Calculated properties

- CoSi2 [Fm-3m], stoichiometric crystal: r2SCAN + transition-state theory with r2SCAN vibrations (remark: this method missed its lab check on diffusion in compounds; a lower path may exist) activation energy for net-transport (not tracer) diffusion of Si at 300 °C 3.83 eV, activation volume ΔV* of the net-transport diffusion coefficient of Si (not the tracer coefficient) 0.44 atomic volumes
- Zr2Si [I4/mcm], 0.2 at.% excess Zr: PBEsol + transition-state theory with r2SCAN vibrations (remark: the same calculation in r2SCAN missed its lab check on diffusion in compounds; a lower path may exist) in-plane (basal) diffusion activation energy Q of Si at 300 °C (net atomic transport, not tracer) 5.07 eV, log10 D of Si (D in cm²/s, net transport, not tracer) at 100 °C, perpendicular to the c axis -72.3, log10 D of Si (D in cm²/s, net transport, not tracer) at 300 °C, perpendicular to the c axis -48.2, log10 D of Si (D in cm²/s, net transport, not tracer) at 400 °C, perpendicular to the c axis -41.6
- Rh2Si [Pnma], at stoichiometry: r2SCAN + transition-state theory with r2SCAN vibrations (remark: this method missed its lab check on diffusion in compounds; a lower path may exist) local Arrhenius slope −k_B ∂ln D/∂(1/T) at 300 °C for net-transport, non-tracer D of Si along c 4.05 eV, log₁₀(D_c / cm² s⁻¹) for net Si transport at 100 °C (non-tracer) -55.0, log₁₀(D_c / cm² s⁻¹) for net Si transport at 300 °C (non-tracer) -35.9, log₁₀(D_c / cm² s⁻¹) for net Si transport at 400 °C (non-tracer) -30.6, D_0,c(Si), net-transport diffusivity, not tracer 0.5 cm²/s, activation volume ΔV* of the net-transport diffusion coefficient of Si along c (not the tracer coefficient) 1.29 atomic volumes
- niobium disilicide [P6_222], off-stoichiometric, +0.2 at.% Si: RPBE + transition-state theory with r2SCAN vibrations (remark: the same calculation in r2SCAN missed its lab check on diffusion in compounds; a lower path may exist) in-plane (basal) diffusion activation energy Q of Si at 300 °C (net atomic transport, not tracer) 2.68 eV, log10 D of Si (D in cm²/s, net transport, not tracer) at 100 °C, perpendicular to the c axis -38.0, log10 D of Si (D in cm²/s, net transport, not tracer) at 300 °C, perpendicular to the c axis -25.3, log10 D of Si (D in cm²/s, net transport, not tracer) at 400 °C, perpendicular to the c axis -21.8
- yttrium monosilicide [Cmcm], off-stoichiometric, +0.2 at.% Si: PBEsol + transition-state theory with r2SCAN vibrations (remark: the same calculation in r2SCAN missed its lab check on diffusion in compounds; a lower path may exist) local Arrhenius slope −k_B ∂ln D/∂(1/T) at 300 °C for net-transport, non-tracer D of Si along c 2.50 eV, log₁₀(D_c / cm² s⁻¹) for net Si transport at 100 °C (non-tracer) -36.1, log₁₀(D_c / cm² s⁻¹) for net Si transport at 300 °C (non-tracer) -24.4, log₁₀(D_c / cm² s⁻¹) for net Si transport at 400 °C (non-tracer) -21.1
- ZrSi2 [Cmcm], stoichiometric crystal: RPBE + transition-state theory with r2SCAN vibrations (remark: the same calculation in r2SCAN missed its lab check on diffusion in compounds; a lower path may exist) E_a of the net-transport (non-tracer) diffusivity of Si along b at 300 °C 2.53 eV, base-10 logarithm of the net-transport diffusion coefficient of silicon along [010], as distinct from its tracer value, in cm²/s at 100 °C -34.6, base-10 logarithm of the net-transport diffusion coefficient of silicon along [010], as distinct from its tracer value, in cm²/s at 300 °C -22.7, base-10 logarithm of the net-transport diffusion coefficient of silicon along [010], as distinct from its tracer value, in cm²/s at 400 °C -19.3
- calcium monosilicide [Cmcm], off-stoichiometric, +0.2 at.% Si: RPBE + transition-state theory with r2SCAN vibrations (remark: the same calculation in r2SCAN missed its lab check on diffusion in compounds; a lower path may exist) E_a of the net-transport (non-tracer) diffusivity of Si along b at 300 °C 0.88 eV, base-10 logarithm of the net-transport diffusion coefficient of silicon along [010], as distinct from its tracer value, in cm²/s at 100 °C -17.9, base-10 logarithm of the net-transport diffusion coefficient of silicon along [010], as distinct from its tracer value, in cm²/s at 300 °C -13.6, base-10 logarithm of the net-transport diffusion coefficient of silicon along [010], as distinct from its tracer value, in cm²/s at 400 °C -12.5
- titanium monosilicide [Pnma], at stoichiometry: PBEsol + transition-state theory with r2SCAN vibrations (remark: the same calculation in r2SCAN missed its lab check on diffusion in compounds; leaves out a mechanism that could be faster; a lower path may exist) local Arrhenius slope at 300 °C, as an activation energy, of the net-transport (not tracer) diffusivity of Si in the a direction 4.84 eV, lg D of Si parallel to a at 100 °C, mass-transport diffusivity rather than tracer diffusivity, D in cm² s⁻¹ -64.9, lg D of Si parallel to a at 300 °C, mass-transport diffusivity rather than tracer diffusivity, D in cm² s⁻¹ -42.1, lg D of Si parallel to a at 400 °C, mass-transport diffusivity rather than tracer diffusivity, D in cm² s⁻¹ -35.7
- NiSi [Pnma], 0.2 at.% excess Ni: PBEsol + transition-state theory with r2SCAN vibrations (remark: the same calculation in r2SCAN missed its lab check on diffusion in compounds; a lower path may exist) local Arrhenius slope −k_B ∂ln D/∂(1/T) at 300 °C for net-transport, non-tracer D of Si along c 2.32 eV, log₁₀(D_c / cm² s⁻¹) for net Si transport at 100 °C (non-tracer) -33.5, log₁₀(D_c / cm² s⁻¹) for net Si transport at 300 °C (non-tracer) -22.6, log₁₀(D_c / cm² s⁻¹) for net Si transport at 400 °C (non-tracer) -19.6
- trinickel silicide [Pm-3m], at stoichiometry: PBEsol + transition-state theory with r2SCAN vibrations (remark: the same calculation in r2SCAN missed its lab check on diffusion in compounds) activation energy for net-transport (not tracer) diffusion of Si at 300 °C 3.67 eV, log10 of the mass-transport (non-tracer) diffusion coefficient of Si in cm²/s at 100 °C -49.5, log10 of the mass-transport (non-tracer) diffusion coefficient of Si in cm²/s at 300 °C -32.2, log10 of the mass-transport (non-tracer) diffusion coefficient of Si in cm²/s at 400 °C -27.4
- ditantalum silicide [I4/mcm], off-stoichiometric, +0.2 at.% Si: r2SCAN + transition-state theory with r2SCAN vibrations (remark: this method missed its lab check on diffusion in compounds; a lower path may exist) local Arrhenius slope −k_B ∂ln D/∂(1/T) at 300 °C for net-transport, non-tracer D of Si along c 4.57 eV, log₁₀(D_c / cm² s⁻¹) for net Si transport at 100 °C (non-tracer) -64.2, log₁₀(D_c / cm² s⁻¹) for net Si transport at 300 °C (non-tracer) -42.7, log₁₀(D_c / cm² s⁻¹) for net Si transport at 400 °C (non-tracer) -36.7, D_0,c(Si), net-transport diffusivity, not tracer 0.003 cm²/s, activation volume ΔV* of the net-transport diffusion coefficient of Si along c (not the tracer coefficient) 0.36 atomic volumes
- W5Si3 [I4/mcm], stoichiometric crystal: r2SCAN + transition-state theory with r2SCAN vibrations (remark: this method missed its lab check on diffusion in compounds; leaves out a mechanism that could be faster; a lower path may exist) local Arrhenius slope −k_B ∂ln D/∂(1/T) at 300 °C for net-transport, non-tracer D of Si along c 1.99 eV, log₁₀(D_c / cm² s⁻¹) for net Si transport at 100 °C (non-tracer) -30.0, log₁₀(D_c / cm² s⁻¹) for net Si transport at 300 °C (non-tracer) -20.7, log₁₀(D_c / cm² s⁻¹) for net Si transport at 400 °C (non-tracer) -18.1, D_0,c(Si), net-transport diffusivity, not tracer 0.0006 cm²/s, activation volume ΔV* of the net-transport diffusion coefficient of Si along c (not the tracer coefficient) 0.86 atomic volumes
- Ru2Si [Pnma], off-stoichiometric, +0.2 at.% Si: PBEsol + transition-state theory with r2SCAN vibrations (remark: the same calculation in r2SCAN missed its lab check on diffusion in compounds; a lower path may exist) local Arrhenius slope −k_B ∂ln D/∂(1/T) at 300 °C for net-transport, non-tracer D of Si along c 2.67 eV, log₁₀(D_c / cm² s⁻¹) for net Si transport at 100 °C (non-tracer) -40.9, log₁₀(D_c / cm² s⁻¹) for net Si transport at 300 °C (non-tracer) -28.2, log₁₀(D_c / cm² s⁻¹) for net Si transport at 400 °C (non-tracer) -24.8
- palladium monosilicide [Pnma], off-stoichiometric, +0.2 at.% Si: RPBE + transition-state theory with r2SCAN vibrations (remark: the same calculation in r2SCAN missed its lab check on diffusion in compounds; a lower path may exist) local Arrhenius slope −k_B ∂ln D/∂(1/T) at 300 °C for net-transport, non-tracer D of Si along c 2.33 eV, log₁₀(D_c / cm² s⁻¹) for net Si transport at 100 °C (non-tracer) -30.3, log₁₀(D_c / cm² s⁻¹) for net Si transport at 300 °C (non-tracer) -19.9, log₁₀(D_c / cm² s⁻¹) for net Si transport at 400 °C (non-tracer) -16.9
- palladium silicide [P-62m], off-stoichiometric, +0.2 at.% Pd: PBEsol + transition-state theory with r2SCAN vibrations (remark: the same calculation in r2SCAN missed its lab check on diffusion in compounds; the crystal distorts easily, so it may depend on the cell; a lower path may exist) local Arrhenius slope −k_B ∂ln D/∂(1/T) at 300 °C for net-transport, non-tracer D of Si along c 0.69 eV
- scandium monosilicide [Cmcm], off-stoichiometric, +0.2 at.% Sc: RPBE + transition-state theory with r2SCAN vibrations (remark: the same calculation in r2SCAN missed its lab check on diffusion in compounds; a lower path may exist) local Arrhenius slope at 300 °C, as an activation energy, of the net-transport (not tracer) diffusivity of Si in the a direction 3.02 eV, lg D of Si parallel to a at 100 °C, mass-transport diffusivity rather than tracer diffusivity, D in cm² s⁻¹ -43.0, lg D of Si parallel to a at 300 °C, mass-transport diffusivity rather than tracer diffusivity, D in cm² s⁻¹ -28.7, lg D of Si parallel to a at 400 °C, mass-transport diffusivity rather than tracer diffusivity, D in cm² s⁻¹ -24.8
- Ti5Si3 [P63/mcm], 0.2 at.% excess Ti: PBEsol + transition-state theory with r2SCAN vibrations (remark: the same calculation in r2SCAN missed its lab check on diffusion in compounds; a lower path may exist) local Arrhenius slope −k_B ∂ln D/∂(1/T) at 300 °C for net-transport, non-tracer D of Si along c 3.26 eV, log₁₀(D_c / cm² s⁻¹) for net Si transport at 100 °C (non-tracer) -47.2, log₁₀(D_c / cm² s⁻¹) for net Si transport at 300 °C (non-tracer) -32.0, log₁₀(D_c / cm² s⁻¹) for net Si transport at 400 °C (non-tracer) -27.7
- diplatinum silicide [I4/mmm], off-stoichiometric, +0.2 at.% Si: r2SCAN + transition-state theory with r2SCAN vibrations (remark: this method missed its lab check on diffusion in compounds; a lower path may exist) in-plane (basal) diffusion activation energy Q of Si at 300 °C (net atomic transport, not tracer) 0.74 eV, log10 D of Si (D in cm²/s, net transport, not tracer) at 100 °C, perpendicular to the c axis -16.2, log10 D of Si (D in cm²/s, net transport, not tracer) at 300 °C, perpendicular to the c axis -12.6, log10 D of Si (D in cm²/s, net transport, not tracer) at 400 °C, perpendicular to the c axis -11.7, basal-plane Arrhenius prefactor of the net-transport diffusivity of Si, not tracer 7e-07 cm²/s, V_a of basal-plane D_Si (net-transport diffusivity, not tracer) 0.43 atomic volumes
- lutetium monosilicide [Cmcm], off-stoichiometric, +0.2 at.% Si: r2SCAN + transition-state theory with r2SCAN vibrations (remark: this method missed its lab check on diffusion in compounds; a lower path may exist) local Arrhenius slope −k_B ∂ln D/∂(1/T) at 300 °C for net-transport, non-tracer D of Si along c 2.13 eV, log₁₀(D_c / cm² s⁻¹) for net Si transport at 100 °C (non-tracer) -35.0, log₁₀(D_c / cm² s⁻¹) for net Si transport at 300 °C (non-tracer) -25.0, log₁₀(D_c / cm² s⁻¹) for net Si transport at 400 °C (non-tracer) -22.2, D_0,c(Si), net-transport diffusivity, not tracer 5e-07 cm²/s, activation volume ΔV* of the net-transport diffusion coefficient of Si along c (not the tracer coefficient) 1.18 atomic volumes
- vanadium disilicide [P6_222], at stoichiometry: RPBE + transition-state theory with r2SCAN vibrations (remark: the same calculation in r2SCAN missed its lab check on diffusion in compounds; leaves out a mechanism that could be faster; a lower path may exist) in-plane (basal) diffusion activation energy Q of Si at 300 °C (net atomic transport, not tracer) 2.47 eV, log10 D of Si (D in cm²/s, net transport, not tracer) at 100 °C, perpendicular to the c axis -34.7, log10 D of Si (D in cm²/s, net transport, not tracer) at 300 °C, perpendicular to the c axis -23.0, log10 D of Si (D in cm²/s, net transport, not tracer) at 400 °C, perpendicular to the c axis -19.8
- Ni2Si [Pnma], 0.2 at.% excess Ni: RPBE + transition-state theory with r2SCAN vibrations (remark: the same calculation in r2SCAN missed its lab check on diffusion in compounds; a lower path may exist) local Arrhenius slope at 300 °C, as an activation energy, of the net-transport (not tracer) diffusivity of Si in the a direction 2.24 eV, lg D of Si parallel to a at 100 °C, mass-transport diffusivity rather than tracer diffusivity, D in cm² s⁻¹ -32.5, lg D of Si parallel to a at 300 °C, mass-transport diffusivity rather than tracer diffusivity, D in cm² s⁻¹ -22.0, lg D of Si parallel to a at 400 °C, mass-transport diffusivity rather than tracer diffusivity, D in cm² s⁻¹ -19.1
- titanium disilicide [Cmcm], off-stoichiometric, +0.2 at.% Si: r2SCAN + transition-state theory with r2SCAN vibrations (remark: this method missed its lab check on diffusion in compounds; leaves out a mechanism that could be faster; a lower path may exist) local Arrhenius slope −k_B ∂ln D/∂(1/T) at 300 °C for net-transport, non-tracer D of Si along c 1.63 eV, log₁₀(D_c / cm² s⁻¹) for net Si transport at 100 °C (non-tracer) -23.3, log₁₀(D_c / cm² s⁻¹) for net Si transport at 300 °C (non-tracer) -15.6, log₁₀(D_c / cm² s⁻¹) for net Si transport at 400 °C (non-tracer) -13.5, D_0,c(Si), net-transport diffusivity, not tracer 0.05 cm²/s, activation volume ΔV* of the net-transport diffusion coefficient of Si along c (not the tracer coefficient) 1.18 atomic volumes
- rhodium silicide [Pnma], off-stoichiometric, +0.2 at.% Rh: RPBE + transition-state theory with r2SCAN vibrations (remark: the same calculation in r2SCAN missed its lab check on diffusion in compounds; a lower path may exist) E_a of the net-transport (non-tracer) diffusivity of Si along b at 300 °C 0.74 eV, base-10 logarithm of the net-transport diffusion coefficient of silicon along [010], as distinct from its tracer value, in cm²/s at 100 °C -16.5, base-10 logarithm of the net-transport diffusion coefficient of silicon along [010], as distinct from its tracer value, in cm²/s at 300 °C -13.0, base-10 logarithm of the net-transport diffusion coefficient of silicon along [010], as distinct from its tracer value, in cm²/s at 400 °C -12.0
- hafnium monosilicide [Pnma], at stoichiometry: RPBE + transition-state theory with r2SCAN vibrations (remark: the same calculation in r2SCAN missed its lab check on diffusion in compounds; a lower path may exist) local Arrhenius slope at 300 °C, as an activation energy, of the net-transport (not tracer) diffusivity of Si in the a direction 5.29 eV, lg D of Si parallel to a at 100 °C, mass-transport diffusivity rather than tracer diffusivity, D in cm² s⁻¹ -70.7, lg D of Si parallel to a at 300 °C, mass-transport diffusivity rather than tracer diffusivity, D in cm² s⁻¹ -45.9, lg D of Si parallel to a at 400 °C, mass-transport diffusivity rather than tracer diffusivity, D in cm² s⁻¹ -39.0
- lanthanum disilicide [I4_1/amd], at stoichiometry: RPBE + transition-state theory with r2SCAN vibrations (remark: the same calculation in r2SCAN missed its lab check on diffusion in compounds; leaves out a mechanism that could be faster; a lower path may exist) local Arrhenius slope −k_B ∂ln D/∂(1/T) at 300 °C for net-transport, non-tracer D of Si along c 1.19 eV, log₁₀(D_c / cm² s⁻¹) for net Si transport at 100 °C (non-tracer) -17.9, log₁₀(D_c / cm² s⁻¹) for net Si transport at 300 °C (non-tracer) -12.2, log₁₀(D_c / cm² s⁻¹) for net Si transport at 400 °C (non-tracer) -10.7
- iridium monosilicide [Pnma], at stoichiometry: PBEsol + transition-state theory with r2SCAN vibrations (remark: the same calculation in r2SCAN missed its lab check on diffusion in compounds; the perfect crystal would probably distort at 0 K; a lower path may exist; the crystal distorts easily, so it may depend on the cell; may not be converged with the cell's size) local Arrhenius slope −k_B ∂ln D/∂(1/T) at 300 °C for net-transport, non-tracer D of Si along c 3.44 eV, log₁₀(D_c / cm² s⁻¹) for net Si transport at 100 °C (non-tracer) -49.9, log₁₀(D_c / cm² s⁻¹) for net Si transport at 300 °C (non-tracer) -33.7, log₁₀(D_c / cm² s⁻¹) for net Si transport at 400 °C (non-tracer) -29.2
- zirconium monosilicide [Cmcm], at stoichiometry: r2SCAN + transition-state theory with r2SCAN vibrations (remark: this method missed its lab check on diffusion in compounds; a lower path may exist) local Arrhenius slope at 300 °C, as an activation energy, of the net-transport (not tracer) diffusivity of Si in the a direction 5.95 eV, lg D of Si parallel to a at 100 °C, mass-transport diffusivity rather than tracer diffusivity, D in cm² s⁻¹ -80.2, lg D of Si parallel to a at 300 °C, mass-transport diffusivity rather than tracer diffusivity, D in cm² s⁻¹ -52.2, lg D of Si parallel to a at 400 °C, mass-transport diffusivity rather than tracer diffusivity, D in cm² s⁻¹ -44.4, Arrhenius prefactor of the a-axis net-transport (non-tracer) diffusivity of Si 1 cm²/s, ΔV* for Si diffusion ∥ a (net transport, not tracer) 1.51 atomic volumes
- pentamolybdenum trisilicide [I4/mcm], off-stoichiometric, +0.2 at.% Si: r2SCAN + transition-state theory with r2SCAN vibrations (remark: this method missed its lab check on diffusion in compounds; a lower path may exist) local Arrhenius slope −k_B ∂ln D/∂(1/T) at 300 °C for net-transport, non-tracer D of Si along c 3.57 eV, log₁₀(D_c / cm² s⁻¹) for net Si transport at 100 °C (non-tracer) -47.1, log₁₀(D_c / cm² s⁻¹) for net Si transport at 300 °C (non-tracer) -30.3, log₁₀(D_c / cm² s⁻¹) for net Si transport at 400 °C (non-tracer) -25.7, D_0,c(Si), net-transport diffusivity, not tracer 10 cm²/s, activation volume ΔV* of the net-transport diffusion coefficient of Si along c (not the tracer coefficient) 0.70 atomic volumes
- trimolybdenum silicide [Pm-3n], at stoichiometry: RPBE + transition-state theory with r2SCAN vibrations (remark: the same calculation in r2SCAN missed its lab check on diffusion in compounds; a lower path may exist) activation energy for net-transport (not tracer) diffusion of Si at 300 °C 4.88 eV, log10 of the mass-transport (non-tracer) diffusion coefficient of Si in cm²/s at 100 °C -65.3, log10 of the mass-transport (non-tracer) diffusion coefficient of Si in cm²/s at 300 °C -42.3, log10 of the mass-transport (non-tracer) diffusion coefficient of Si in cm²/s at 400 °C -35.9
- dihafnium silicide [I4/mcm], off-stoichiometric, +0.2 at.% Si: RPBE + transition-state theory with r2SCAN vibrations (remark: the same calculation in r2SCAN missed its lab check on diffusion in compounds; a lower path may exist) local Arrhenius slope −k_B ∂ln D/∂(1/T) at 300 °C for net-transport, non-tracer D of Si along c 3.13 eV, log₁₀(D_c / cm² s⁻¹) for net Si transport at 100 °C (non-tracer) -44.7, log₁₀(D_c / cm² s⁻¹) for net Si transport at 300 °C (non-tracer) -30.0, log₁₀(D_c / cm² s⁻¹) for net Si transport at 400 °C (non-tracer) -25.9
- CaSi2 [R-3m], stoichiometric crystal: r2SCAN + transition-state theory with r2SCAN vibrations (remark: this method missed its lab check on diffusion in compounds; a lower path may exist) local Arrhenius slope −k_B ∂ln D/∂(1/T) at 300 °C for net-transport, non-tracer D of Si along c 5.21 eV, log₁₀(D_c / cm² s⁻¹) for net Si transport at 100 °C (non-tracer) -67.8, log₁₀(D_c / cm² s⁻¹) for net Si transport at 300 °C (non-tracer) -43.2, log₁₀(D_c / cm² s⁻¹) for net Si transport at 400 °C (non-tracer) -36.4, D_0,c(Si), net-transport diffusivity, not tracer 400 cm²/s, activation volume ΔV* of the net-transport diffusion coefficient of Si along c (not the tracer coefficient) 2.61 atomic volumes
- hafnium disilicide [Cmcm], off-stoichiometric, +0.2 at.% Hf: RPBE + transition-state theory with r2SCAN vibrations (remark: the same calculation in r2SCAN missed its lab check on diffusion in compounds; a lower path may exist) local Arrhenius slope at 300 °C, as an activation energy, of the net-transport (not tracer) diffusivity of Si in the a direction 1.36 eV, lg D of Si parallel to a at 100 °C, mass-transport diffusivity rather than tracer diffusivity, D in cm² s⁻¹ -21.7, lg D of Si parallel to a at 300 °C, mass-transport diffusivity rather than tracer diffusivity, D in cm² s⁻¹ -15.3, lg D of Si parallel to a at 400 °C, mass-transport diffusivity rather than tracer diffusivity, D in cm² s⁻¹ -13.5